Within r²SCAN, YScSi<sub>2</sub>O<sub>7</sub> (C2) is found to have a CBM effective mass of 1.92 m_0. Within SevenNet-l3i5 (machine-learned potential), CaHf<sub>2</sub>O<sub>5</sub> (Cmcm) is found to have a volume of 14.7 Å^3/atom. Ru2CoNiSi8 (P2/m) was studied in PBEsol, where its E<sub>form</sub> equals -0.43 eV atom⁻¹. Within PBE, Pd<sub>2</sub>Ge (Pnma) is found to have an average DOS within approximately ±0.4 eV of the Fermi level of 0.214 states/eV per atom.